bond-breaking step NH3* → NH2* + hydrogen adatom on rhodium (111) with a preadsorbed CH2CHCH2 density of 2.0 nm⁻², 1.01 nm² cell by RPBE//rev-vdW-DF2 (remark: not checked against measurements) => reaction energy relative to isolated adsorbed species, without coadsorbate interactions 0.20 eV
reaction Ru(CH3C(O)CHC(CH2)O)(acac)2* → Ru(acac)2* + CH3C(O)CHC(CH2)O* on Ru(0001), acac: acetylacetonate by optB88-vdW//rev-vdW-DF2 (remark: this method puts whole depositions too far uphill; close to its periodic image, so may depend on the cell's size) => reaction energy relative to isolated adsorbed species, without coadsorbate interactions -0.43 eV
MoO2I* → MoOI* + O* on Mo(110) by RPBE//rev-vdW-DF2 (remark: this method puts whole depositions too far uphill; a bond is so stretched that an adsorbate may be little more than its pieces) => reaction energy relative to isolated adsorbed species, without coadsorbate interactions -0.50 eV
wurtzite CoO(0001) with 5.7 bridging OH per nm² (a model of cobalt's native oxide), reaction Ru(EtCp)2 → C14H17Ru* + H* (by C-H scission; Ru(EtCp)2 = bis(ethylcyclopentadienyl)ruthenium) at a full inhibitor layer of aniline (bound by aniline + OH* → C6H6N* + H2O; 3.6 per nm²), 1.40 nm² cell by optB88-vdW//r2SCAN+rVV10 (remark: not checked against measurements; other bonds change too; this method nearly closes the oxide's gap) => ΔEr for forming the adsorbed products from the non-interacting reactants 0.09 eV